- orthorhombic Zn3HgSeTe3 (No. 25), applied [100]–[010] shear of +3.38%: HSE06 calculated smallest direct gap 1.200 eV, energy relative to the unstrained cell 1.487 meV/atom, shear stress 0.488 GPa
- Sn2Pb9Si (P3m1): PET-MAD-S 1.6 (machine-learned potential) lowest optical phonon at the zone centre (negative if imaginary) 12.63 cm⁻¹